Computed values

Formula; Case; Theory; Remark; Product-state energy referenced to the isolated neutral passivated defect and gaseous H2 [eV]
two-Hf-backed O dangling-bond trap near the amorphous HfO2/single-layer WSe2 interface; 1.2 Å into the amorphous HfO2 from interface 2, total charge 0, reaction: O-H + H′2 → O-H′ + HH′; HSE06+D3(BJ); "one path at one site in one model; an end point may not be fully relaxed; not checked against measurements"; 0.15